Calculations on Ga4 Nb2 Ti1 [I4/mmm] with HSE12 yield an average DOS within approximately ±0.4 eV of the Fermi level of 0.232 states/eV per atom.